r²SCAN+D3(BJ)-ATM gives the YAlCO(11-20) surface [R-3m] (d_slab = 8.6 Å) an electron affinity of 2.30 eV.

r²SCAN+D3(BJ)-ATM gives the RbAu2PSe4(010) surface [I222] (d_slab = 12.0 Å) an electron affinity of 3.53 eV.

HISS predicts that the ordered AlP0.8As0.2(010) surface [Cm] (d_slab = 3.9 Å) has an electron affinity of 3.46 eV.

HSEsol gives a freestanding sheet of SnPtO4 an electron affinity of 4.77 eV.